Q: What does r2SCAN give for SnCaAs$_{2}$O$_{8}$ in C2/m, No. 12?
A: The VRH shear modulus G is 42.39 GPa, the Young's modulus (Voigt–Reuss–Hill average) is 104.3 GPa, the Poisson's ratio ν$_{H}$ in the Hill approximation is 0.231, the longitudinal sound velocity v$_{l}$ (polycrystalline) is 5.221 km s⁻¹ and the speed of sound (shear waves, polycrystal) is 3.089 km s⁻¹.

Q: What does PET-OMat-S (machine-learned potential) give for intermetallic Hf$_{8}$Ru$_{3}$Pt in P4/mmm, No. 123?
A: The VRH shear modulus G is 63.62 GPa, the Young's modulus (Voigt–Reuss–Hill average) is 167.4 GPa, the C$_{11}$ is 274.3 GPa, the C$_{12}$ is 91.44 GPa, the C$_{13}$ is 108.3 GPa and the C$_{33}$ is 204.0 GPa.

Q: What does PET-OMAD-S (machine-learned potential) give for barium indium germanide (Ba$_{3}$In$_{2}$Ge$_{4}$) in C2/m, No. 12?
A: The VRH shear modulus G is 24.58 GPa, the Young's modulus (Voigt–Reuss–Hill average) is 61.12 GPa, the Poisson's ratio ν$_{H}$ in the Hill approximation is 0.243, the longitudinal sound velocity v$_{l}$ (polycrystalline) is 3.453 km s⁻¹, the speed of sound (shear waves, polycrystal) is 2.012 km s⁻¹ and the Debye temperature from elastic constants is 218.0 K.

Task: estimate the PET-OMAD-S (machine-learned potential) result for intermetallic AlW$_{5}$ in C2/m, No. 12.
Answer: VRH shear modulus G 102.5 GPa, Young's modulus (Voigt–Reuss–Hill average) 271.0 GPa, Poisson's ratio ν$_{H}$ in the Hill approximation 0.322, longitudinal sound velocity v$_{l}$ (polycrystalline) 4.808 km s⁻¹, speed of sound (shear waves, polycrystal) 2.463 km s⁻¹ and Debye temperature from elastic constants 329.4 K

Task: estimate the SOGGA11 result for Sc$_{4}$P$_{3}$Bi in Pm$\bar{3}$m, No. 221.
Answer: VRH shear modulus G 51.57 GPa, Young's modulus (Voigt–Reuss–Hill average) 128.7 GPa, C$_{11}$ 194.8 GPa, C$_{12}$ 30.00 GPa, C$_{44}$ 37.33 GPa and Poisson's ratio ν$_{H}$ in the Hill approximation 0.247

Q: What does PET-MAD-S 1.6 (machine-learned potential) give for Mg3Pd4Ga2 in P-3m1?
A: The VRH shear modulus G is 31.68 GPa, the Young's modulus (Voigt–Reuss–Hill average) is 86.27 GPa, the C$_{11}$ is 176.8 GPa, the C$_{12}$ is 87.74 GPa, the C$_{13}$ is 56.98 GPa and the C$_{33}$ is 180.0 GPa.

Q: What does PBEsol give for SnHg3S4 in P-43m?
A: The VRH shear modulus G is 3.32 GPa, the Young's modulus (Voigt–Reuss–Hill average) is 9.75 GPa, the C$_{11}$ is 61.49 GPa, the C$_{12}$ is 49.21 GPa and the C$_{44}$ is 2.14 GPa.

Q: What does r²SCAN+D3(BJ) give for C$_{8}$H$_{12}$O$_{4}$ in P$\bar{1}$, No. 2?
A: The VRH shear modulus G is 9.77 GPa, the Young's modulus (Voigt–Reuss–Hill average) is 24.53 GPa and the Poisson's ratio ν$_{H}$ in the Hill approximation is 0.255.

Task: estimate the PBEsol result for CsK5Sb2 in P3m1.
Answer: VRH shear modulus G 5.99 GPa, Young's modulus (Voigt–Reuss–Hill average) 15.46 GPa, C$_{11}$ 22.57 GPa, C$_{12}$ 10.94 GPa and C$_{13}$ 4.78 GPa

Q: What does SevenNet-l3i5 (machine-learned potential) give for PaAsTe in P4/nmm, No. 129?
A: The VRH shear modulus G is 28.78 GPa, the Young's modulus (Voigt–Reuss–Hill average) is 75.95 GPa, the C$_{11}$ is 97.60 GPa, the C$_{12}$ is 56.83 GPa, the C$_{13}$ is 51.59 GPa and the C$_{33}$ is 116.1 GPa.

Task: estimate the PET-MAD-S 1.6 (machine-learned potential) result for InGa3As3Sb in P3m1 (on the lattice of InGa3P3Sb).
Answer: VRH shear modulus G 33.14 GPa, Young's modulus (Voigt–Reuss–Hill average) 87.82 GPa, C$_{11}$ 129.4 GPa, C$_{12}$ 64.90 GPa, C$_{13}$ 49.71 GPa and C$_{33}$ 167.4 GPa

Q: What does HSE06 give for strontium cobalt antimonide (SrCoSb) in P6$_{3}$/mmc, No. 194 (constrained to the SrPdSb lattice) (remark: doubtful)?
A: The VRH shear modulus G is 25.48 GPa, the Young's modulus (Voigt–Reuss–Hill average) is 64.84 GPa, the C$_{11}$ is 107.6 GPa, the C$_{12}$ is 48.67 GPa, the C$_{13}$ is 25.33 GPa and the C$_{33}$ is 52.22 GPa.

Q: What does PET-MAD-S 1.6 (machine-learned potential) give for Nb3SnC in Cmcm?
A: The VRH shear modulus G is 66.62 GPa, the Young's modulus (Voigt–Reuss–Hill average) is 174.7 GPa, the Poisson's ratio ν$_{H}$ in the Hill approximation is 0.311, the longitudinal sound velocity v$_{l}$ (polycrystalline) is 5.409 km s⁻¹, the speed of sound (shear waves, polycrystal) is 2.832 km s⁻¹ and the Debye temperature from elastic constants is 371.4 K.

Task: estimate the MACE-MPA-0 (machine-learned potential) result for GaV$_{4}$GeC$_{2}$ in P$\bar{6}$m2, No. 187.
Answer: VRH shear modulus G 94.38 GPa, Young's modulus (Voigt–Reuss–Hill average) 240.3 GPa, C$_{11}$ 322.6 GPa, C$_{12}$ 115.6 GPa, C$_{13}$ 127.2 GPa and C$_{33}$ 224.7 GPa

Q: What does SevenNet-0 (machine-learned potential) give for chromium iron zinc nitride (CrFe$_{2}$ZnN) in P4/mmm, No. 123?
A: The VRH shear modulus G is 51.43 GPa, the Young's modulus (Voigt–Reuss–Hill average) is 142.7 GPa, the C$_{11}$ is 329.0 GPa, the C$_{12}$ is 198.8 GPa, the C$_{13}$ is 147.0 GPa and the C$_{33}$ is 277.9 GPa.

Q: What does PET-OMat-S (machine-learned potential) give for Ir$_{2}$ZrSiGe in I4mm, No. 107?
A: The VRH shear modulus G is 62.95 GPa, the Young's modulus (Voigt–Reuss–Hill average) is 169.6 GPa, the C$_{11}$ is 279.1 GPa, the C$_{12}$ is 153.8 GPa, the C$_{13}$ is 121.9 GPa and the C$_{33}$ is 308.5 GPa.

Q: What does MACE-MPA-0 (machine-learned potential) give for La2Ag2AlInGa4 in Pmm2?
A: The VRH shear modulus G is 29.80 GPa, the Young's modulus (Voigt–Reuss–Hill average) is 77.91 GPa, the Poisson's ratio ν$_{H}$ in the Hill approximation is 0.307, the longitudinal sound velocity v$_{l}$ (polycrystalline) is 3.936 km s⁻¹, the speed of sound (shear waves, polycrystal) is 2.076 km s⁻¹ and the Debye temperature from elastic constants is 246.8 K.

Task: estimate the SevenNet-0 (machine-learned potential) result for intermetallic TiRhCoCd in F$\bar{4}$3m, No. 216.
Answer: VRH shear modulus G 21.47 GPa, Young's modulus (Voigt–Reuss–Hill average) 61.50 GPa, C$_{11}$ 166.7 GPa, C$_{12}$ 142.6 GPa, C$_{44}$ 31.56 GPa and Poisson's ratio ν$_{H}$ in the Hill approximation 0.432

Q: What does PET-OMat-S (machine-learned potential) give for intermetallic LaPt$_{4}$In in Cmmm, No. 65?
A: The VRH shear modulus G is 47.71 GPa, the Young's modulus (Voigt–Reuss–Hill average) is 128.7 GPa, the Poisson's ratio ν$_{H}$ in the Hill approximation is 0.349, the longitudinal sound velocity v$_{l}$ (polycrystalline) is 3.789 km s⁻¹, the speed of sound (shear waves, polycrystal) is 1.825 km s⁻¹ and the Debye temperature from elastic constants is 225.1 K.

Task: estimate the MACE-MPA-0 (machine-learned potential) result for Ag8Pb in I4/mmm.
Answer: VRH shear modulus G 17.71 GPa, Young's modulus (Voigt–Reuss–Hill average) 48.74 GPa, C$_{11}$ 94.17 GPa, C$_{12}$ 43.47 GPa, C$_{13}$ 59.69 GPa and C$_{33}$ 78.02 GPa

Task: estimate the PET-MAD-S 1.6+D3(BJ) (machine-learned potential) result for BiTeF in P63mc.
Answer: VRH shear modulus G 10.46 GPa, Young's modulus (Voigt–Reuss–Hill average) 28.25 GPa, C$_{11}$ 78.16 GPa, C$_{12}$ 31.07 GPa, C$_{13}$ 17.22 GPa and C$_{33}$ 31.67 GPa

Q: What does SevenNet-l3i5 (machine-learned potential) give for hafnium palladium carbide (Hf$_{2}$PdC) in Cmcm, No. 63?
A: The VRH shear modulus G is 31.49 GPa, the Young's modulus (Voigt–Reuss–Hill average) is 88.64 GPa, the Poisson's ratio ν$_{H}$ in the Hill approximation is 0.407, the longitudinal sound velocity v$_{l}$ (polycrystalline) is 3.998 km s⁻¹, the speed of sound (shear waves, polycrystal) is 1.579 km s⁻¹ and the Debye temperature from elastic constants is 213.1 K.

Task: estimate the PET-OMat-S (machine-learned potential) result for intermetallic Ag$_{2}$NiSn in P3m1, No. 156.
Answer: VRH shear modulus G 14.35 GPa, Young's modulus (Voigt–Reuss–Hill average) 40.61 GPa, C$_{11}$ 87.23 GPa, C$_{12}$ 68.48 GPa, C$_{13}$ 74.50 GPa and C$_{33}$ 130.2 GPa

Task: estimate the PET-OMat-S (machine-learned potential) result for InCu2Sn4 in R-3m.
Answer: VRH shear modulus G 11.36 GPa, Young's modulus (Voigt–Reuss–Hill average) 31.81 GPa, C$_{11}$ 73.67 GPa, C$_{12}$ 47.84 GPa, C$_{13}$ 44.21 GPa and C$_{33}$ 61.56 GPa